DFT (r2SCAN) gives iodine-doped ZnSe (F-43m) with a dopant concentration of 6.9×10²⁰ atoms/cm³ (3.12% of the selenium replaced) (neutral dopants in a periodic supercell, undoped r2SCAN lattice parameters, without SOC) (remark: not checked against measurements) a ΔE_V on doping (host-core aligned) of -0.047 eV, a spectral weight retained by the valence band edge of 98 %, an I contribution to the valence band maximum of 1.5 %, a dopant-induced CB edge shift (host-core reference) of -0.026 eV, a band-unfolding weight of the CBM state of 99 % and an I-projected weight of the conduction-band edge of 0.9 %.
harmonic transition-state theory on r2SCAN+rVV10//rev-vdW-DF2 gives the surface reaction SiH₄* + I* → SiH₃* + HI* on the Si-terminated Mo₅Si₃(110) surface (remark: the same calculation in rev-vdW-DF2 missed its lab check on barriers; the barrier may be too low, as DFT didn't follow the whole path; a much lower path may exist) a log10 of the forward rate constant in s⁻¹ at 200 °C, per site at unit coverages of -12.5, a log10 of the forward rate constant in s⁻¹ at 300 °C, per site at unit coverages of -7.8, a log10 of the forward rate constant in s⁻¹ at 400 °C, per site at unit coverages of -4.5 and a base-10 logarithm of the per-site reverse rate constant in s⁻¹ at 300 °C and unit coverages of 3.7.
DFT (r2SCAN) gives a defect pair of a Zn-on-Ga substitution and interstitial Ga (Zn(Ga)–Gaᵢ) in β-Ga₂O₃ (charge state +2, at the Ga site coordinated by 4 O at 1.84–1.87 Å) a Q_Ga (Bader, single atom at r = 1.3 Å from the defect centre) of 1.89 e, a Q_O (Bader, single atom at r = 1.5 Å from the defect centre) of -1.27 e, an avg. Bader charge (2 O sites, 2.1 Å from defect center) of -1.29 e, a Q_O (Bader, single atom at r = 2.2 Å from the defect centre) of -1.28 e, a Q_Ga (Bader, single atom at r = 3.0 Å from the defect centre) of 1.92 e and an avg. Bader charge (2 O sites, 3.1 Å from defect center) of -1.30 e.
DFT (r2SCAN) gives an intact Si-N bond near the Si₃N₄/Si interface on the (001) face (0.5 Å into the Si from interface 1, total charge 0, reaction: among the atoms of Si-N + HF, a step that breaks F-H and forms Si-F and N-H) (remark: one path at one site in one model; a more direct path may be much lower; only H's modes are counted, with one too many at the saddle; not checked against measurements) a ΔE_ZPE‡ (forward, H) of -0.047 eV, a zero-point energy correction to the forward activation energy, with deuterium of -0.033 eV, a ZPE correction to the reverse activation energy (H) of -0.089 eV, a change in reverse barrier height due to zero-point energy, D case of -0.063 eV, a reaction ZPE change, products minus reactants, with ¹H of 0.043 eV and a ΔE_ZPE (reaction, D) of 0.030 eV.
PBE0-D3(BJ)/SMD//B3LYP-D4 gives the aqueous oxidation of the Si-C bond of Si(OH)2F-CH3 (a cluster model of a low-k organosilicate) by H2SO5 (3 further explicit waters, etchant at 1 mol/L, its parts already together, multistep oxidation) (remark: this method missed its lab check) a Gibbs free energy of the reactant complex relative to the separated reactants at 25 °C of 9.2 kJ mol⁻¹, a ΔG(separated reactants → intermediate adduct) at 25 °C of 65.3 kJ mol⁻¹, a free-energy barrier height of TS2 vs. free reactants (C–O made, Si–C and O–O broken, H transferred), 25 °C of 125.6 kJ mol⁻¹ and a product-complex free energy at 25 °C, referenced to the free reactants of -317.7 kJ mol⁻¹.
PBEsol on rescaled r2SCAN geometries gives a freestanding 1.16 nm (010) film of orthorhombic Cu₃Al (Pmmn) (9 atomic planes, both surfaces terminated by mixed Al-Cu layers, setting with b longer than a) (remark: this method missed its lab check on elements' work functions) a work function Φ of 4.31 eV.
PBEsol on HSE06 geometries predicts that interstitial Ni in α-Al2O3 (R-3c) (charge -1, spin 1/2, about C1 symmetry, nucleus: O with 4 Al at 1.81 to 2.01 Å and 1 Ni at 2.22 Å, 2.22 Å from the atom with the most spin) (remark: this charge is never the stable one) has a ¹⁷O Fermi contact term of -165 MHz, an anisotropic part b of the ¹⁷O hyperfine interaction (A∥ = a_iso + 2b) of -8.58 MHz, a ¹⁷O quadrupole coupling constant of 1.31 MHz and a net spin within the atom's Voronoi cell of 0.071 electrons.
optB86b-vdW on r2SCAN geometries predicts that Sn impurity in trigonal V₂N (P3̄1m) (element-rich limits at μ_i = μ_i(pure element) or where a vacancy formation energy reaches zero, other compounds neglected) (remark: the same calculation in r2SCAN missed its lab check; this route is in doubt) has an equilibrium activation energy Q for diffusion via V vacancies in the V-rich limit, measured from its lowest-energy site of 5.05 eV and an equilibrium activation energy for diffusion by the V vacancy mechanism, relative to its most stable site (N-rich limit) of 3.41 eV.
RPBE//r2SCAN+rVV10 gives the ligand transfer F* + SiHCl(CH3)2 → H* + SiFCl(CH3)2, which hands H to a top Ga atom (originally bonded to 5 F) on GaF₃(011̄2) (5-fold-coordinated site) (in-plane supercell area: 2.01 nm2) (remark: not checked against measurements) an energy of the most stable bound state found, relative to the separated reactants of -0.59 eV and an energy of the separated products relative to the most strongly bound state found of 0.21 eV.
DD-r2SCAN predicts that a defect pair of a Sn-on-Hf substitution and the Li interstitial (Sn(Hf)–Liᵢ) in monoclinic HfO₂ (lowest-energy configuration for each charge state) (remark: not checked against measurements) has a relaxation volume at charge -1, Fermi level at the top of the valence band of 18.0 Å^3, a relaxation volume for q = -1, E_F at the CBM of 16.8 Å^3, a dE_f/dε_∥ ((001) biaxial strain, tension positive, charge state -1, E_F = E_VBM) of -287 meV/% and a linear coefficient of E_f(ε) for uniaxial stress in the [100] direction, ε > 0 in tension, charge state -1, ε_F at the VBM of -138 meV/%.
r2SCAN+rVV10 predicts that the band of the symmetric Ru-F stretch of F bonded to three Ru (2 modes per cell) at the reacting site after the step WF5* → WF4* + F* (earlier: WF6 dissociates at its bond to F) on clean Ru(0001) surface (slab model with a cell area of 1.0 nm²) (remark: not checked against measurements; the product may have lower forms) has a per-cell infrared absorption intensity for light polarized normal to the surface of 9.7 km/mol.
HSE06 on r2SCAN geometries gives a Zn atom (bonded to 5 O; 3.27 Å from the defect) at an O vacancy with one H 3.1 Å away (charge -1; as H on metal; the missing O was bonded to 2 Ga and 1 Zn; the metals nearest to the vacant site are In at 1.8 Å, Zn at 2.1 Å, Ga at 2.7 Å, In at 3.0 Å and Ga at 3.1 Å) in non-crystalline In–Ga–Zn oxide with [In]:[Ga]:[Zn] = 1:1:2 (remark: such values missed their lab check; a learned potential made the glass; it may ionize in a larger cell; metals trap two of the electrons, and in HSE06 such forms are almost never as stable as charge +1) an electric quadrupole interaction constant C_Q(⁶⁷Zn) of -23.6 MHz.
binary-encounter-Bethe (BEB) theory on G0W0 levels//ωB97X-D3(BJ) gives gaseous Al(tBu) (name: (tert-butyl)aluminium) (remark: not checked against measurements) a Maxwellian EII rate coefficient at kT_e = 2 eV of 1.1e-15 m³/s, a Maxwellian EII rate coefficient at kT_e = 3 eV of 6e-15 m³/s, a Maxwellian EII rate coefficient at kT_e = 5 eV of 3e-14 m³/s and a Maxwellian EII rate coefficient at kT_e = 10 eV of 1.3e-13 m³/s.
B3LYP-D4/C-PCM gives the sixth transition state in the aqueous cleavage of the Si-N bond of Si(NH2)F2-NHSiH3 (a cluster model of silicon nitride) by water (helped by NH3) (3 further explicit waters, etchant at 1 mol/L, associative path; at this point: Si-N breaks) a distance between the central Si and the leaving N of 2.640 Å and an absolute value of the imaginary frequency of 103 cm^-1.
DFT-PBEsol gives polar Pca2₁ ZrO₂ with cation-site fractions of 6.25% Ba and 12.5% Ta (no applied stress, one SQS realization with cell contents Zr₂₆Ta₄Ba₂O₆₄) (remark: not checked against measurements) a polycrystalline bulk modulus in the Hill approximation of 174 GPa and a G_VRH of 89 GPa.
TASK on r2SCAN+rVV10 geometries predicts that 2H-WS₂:Sb (P63/mmc, [Sb] = 3.7×10²⁰ cm⁻³, 1% of S sites) (layered bulk, periodic dopants (q = 0), undoped r2SCAN+rVV10 cell, w/o SOC) (remark: not checked against measurements) has a calculated undoped host band gap of 1.374 eV.
CCSD(T)//ωB97X-D3(BJ) predicts that the gas-phase dissociative ionization e⁻ + GaCl2(NMe3) → GaCl2 + NMe3⁺ + 2 e⁻ (remark: not checked against measurements) has a thermochemical threshold at 0 K of 9.14 eV.
optB88-vdW on rev-vdW-DF2 geometries gives an ordered monolayer of the alcohol C10H5F17O (R-OH → RO* + ½ H2, R = 1H,1H,2H,2H-perfluorodecyl) on bare Cu(111) surface (molecular coverage 3.04 nm⁻², 1 per periodic cell) (remark: not checked against measurements) a monolayer formation energy per molecule from the uncoated substrate and the vapor (negative values favorable) of -1.44 eV.
DD-PBE0 on HSE06 geometries predicts that B on Al's site next to interstitial N in wurtzite AlN (P63mc) (charge 0, spin 1/2, about Cs symmetry, nucleus: Al with 4 N at 1.86 to 1.88 Å, 2.93 Å from the atom with the most spin) (remark: the isotropic part lacks core polarization) has a ²⁷Al Fermi contact coupling A_iso of -10.2 MHz and a b(²⁷Al) = (A_∥ − A_iso)/2 of 0.51 MHz.
hybrid DFT (HSE06) predicts that a defect pair of a Sc-on-Zr substitution and a Ta-on-Zr substitution (Sc(Zr)–Ta(Zr)) in m-ZrO₂ (charge -1, spin 1/2, about C1 symmetry, nucleus: O with 1 Zr at 2.02 Å, 1 Ta at 2.03 Å and 1 Sc at 2.17 Å, 2.03 Å from the atom with the most spin) has a site-projected net spin of p character (PAW sphere) of -0.001 electrons.
r2SCAN-D4//ωB97X-D3(BJ) gives the gas-phase dissociative electron attachment e⁻ + Co(EtCp)(OH) → Co(EtCp)⁻ + OH (remark: not checked against measurements) a thermochemical threshold at 0 K of 3.29 eV.
ωB97X-D3(BJ) gives the transition state of the gas-phase ligand exchange ReF6 + AlI3 → ReF5I + AlFI2 (doublet path, step 2 of 2) a r(Re–F) of the scissile bond of 2.48 Å, a Mayer bond order of the reaction's scissile Re–F bond of 0.18, a r(Al–I) of the scissile bond of 2.71 Å, a Mayer bond order of the reaction's scissile Al–I bond of 0.52, a separation of the rhenium and iodine atoms between which the reaction forms a bond of 2.66 Å and a MBO of the Re–I bond that forms in the reaction of 0.92.
rev-vdW-DF2 gives an overlayer of AlF on Al-terminated NiAl(100) (periodic surface cell of 1.0 square nanometres) (remark: lies above a mixture of thinner and denser layers in rev-vdW-DF2) a Φ at 6.0 adsorbates per nm² of 4.55 eV and a mean Bader charge per adsorbate at 6.0 per nm² of -0.05 e.
ωB97M-V/SMD//B3LYP-D4 predicts that the aqueous cleavage of the Si-H bond of Si(OH)-H on an edge of a ten-atom cage cut from silicon and capped with H, as on a (100) face (a cluster model of silicon) by HF with H3O⁺ (3 additional explicit water molecules, 1 M preassociated etchant, associative pathway) (remark: this method missed its lab check) has a relative electronic energy of the pre-reactive complex (separated reactants set to zero) of -42.5 kJ mol⁻¹, a relative electronic energy of TS1 (Si–F formation and H transfer, separated reactants set to zero) of -18.6 kJ mol⁻¹, an electronic energy of INT (adduct) relative to infinitely separated reactants of -39.2 kJ mol⁻¹, an electronic energy of the second transition state relative to the separated reactants (Si-H breaks and 2 H transfers) of 18.1 kJ/mol and an E_el(product complex) − E_el(separated reactants) of -117.2 kJ mol⁻¹.
hybrid DFT (HSE06) predicts that interstitial Mn in cubic BAs (F-43m) (in the lowest form on its migration path) (remark: not checked against measurements) has an Ω_rel at q = 0 of 10.9 Å^3.
binary-encounter-Bethe (BEB) theory on G0W0 levels//ωB97X-D3(BJ) predicts that gaseous Ga(MeCp) (name: (methylcyclopentadienyl)gallium) (remark: this method missed its lab check) has a maximum total electron ionization cross section σ_max of 18.4 Å².
ωB97M-V/SMD//B3LYP-D4 gives NH₃-mediated Si–N bond cleavage in the Si(OH)₃-NH₂ cluster model of SiN_x in water (with 3 extra explicit water molecules and 1 M etchant, via an associative route) (remark: this method missed its lab check) a relative electronic energy of the pre-reactive complex (separated reactants set to zero) of -52.3 kJ mol⁻¹, an electronic energy of the Si–N bond-forming first transition state with respect to the separated reactants of -21.8 kJ mol⁻¹, an electronic energy of INT (adduct) relative to infinitely separated reactants of -37.0 kJ mol⁻¹, a second-step (Si–N bond scission) transition-state electronic energy relative to the reactants at infinite separation of -21.1 kJ mol⁻¹ and an E_el(product complex) − E_el(separated reactants) of -78.2 kJ mol⁻¹.
DFT (r2SCAN) gives Sn on Ir's site in amorphous Ir45Ta55 (mean over sites) (remark: not checked against measurements; a learned potential made the glass; only 2 sites gave a value; sites were chosen for an easy hop of the host's atom) a vacancy binding energy, E_b, with a neighbouring Ir vacancy (positive if attractive) of 0.07 eV and a vacancy exchange barrier with a neighboring Ir vacancy of 0.43 eV.
DD-PBE0 on HSE06 geometries predicts that a defect pair of a Ca-on-Ga substitution and a Mn-on-Ga substitution (Ca(Ga)–Mn(Ga)) in wurtzite GaN (P6₃mc) (charge -1, spin 2, about Cs symmetry, nucleus: Ga with 4 N at 1.94 to 1.95 Å, 3.14 Å from the atom with the most spin, mean of 2 alike) has a C_Q(⁶⁹Ga) of -4.17 MHz and a net spin within the atom's Voronoi cell of 0.009 electrons.
DFT (r2SCAN) predicts that an O atom (bonded to 2 In and 1 Ga; 3.54 Å from the defect) at an O vacancy (charge 0; the missing O was bonded to 3 In and 1 Zn; nearest metals In at 1.7 Å, Zn at 1.9 Å, In at 2.5 Å, In at 2.6 Å and In at 3.2 Å) in non-crystalline In–Ga–Zn oxide with [In]:[Ga]:[Zn] = 2:1:3 (remark: not checked against measurements; a learned potential made the glass; includes a lasting rearrangement of the glass; with the core hole its sign may differ) has an O 1s BE shift (initial state only) vs. mean O BE of the defect-free film of 0.32 eV and an initial-state O 1s core-level binding energy shift relative to the same atom in the defect-free structure of 0.25 eV.
DD-PBE0 on HSE06 geometries gives a defect pair of a Mg-on-Ti substitution and an O vacancy defect (Mg(Ti)–Vac(O)) in antiferrodistortive SrTiO₃ (charge +1, spin 1/2, on the O site with 4 Sr and 2 Ti at a mean 2.49 Å, about C1 symmetry, nucleus: O with 2 Ti at 1.87 to 2.07 Å and 3 Sr at 2.60 to 3.04 Å, 2.69 Å from the atom with the most spin) (remark: this charge is never the stable one; some of the distortion may be the host's own) a ¹⁷O Fermi contact term of -1.06 MHz, an anisotropic part b of the ¹⁷O hyperfine interaction (A∥ = a_iso + 2b) of -3.25 MHz, a ¹⁷O quadrupole coupling constant of -1.24 MHz and a net spin within the atom's Voronoi cell of 0.016 electrons.
rev-vdW-DF2 gives IrCp(CO)2 adsorbed on Ir(111) precovered with 1.9 (Cp) per nm² (1.61 nm² cell) (remark: an adsorbate's ring lies on the surface, and has nearly left its metal; the layer has a lower arrangement that the search missed) a q_ads (Bader) of -0.55 e, a Δφ on adsorption of 0.28 eV and a harmonic ν_max of the adsorbate of 3066 cm^-1.